Compound	Symmetry	System	Theory	Surface energy σ [J m-2]
(0 1 0) MgAg2SiSSe3 surface	Cm	8.1 Å thick layer	r²SCAN	0.45
CsCdAs	P4/nmm	(100) surface, 6.9 Å film	GGA-PBEsol	0.39